First-principles data

1. ZnRh2Ru (#65): hybrid DFT (HSE06) (remark: without LO-TO splitting) highest phonon wavenumber at q = 0 (without LO–TO splitting) 240 cm^-1
2. Cd4Zn2STe5 (P3m1): PET-OMat-S+D3(BJ) (machine-learned potential) (remark: without LO-TO splitting) highest phonon wavenumber at q = 0 (without LO–TO splitting) 276 cm^-1